With DFT-LDA, we obtain for W2SeSTe2 in Pm a calculated E_gap of 0.40 eV. Calculations on SnCaPb2Te4 in P2/m with AM05 yield a calculated E_gap of 0.52 eV.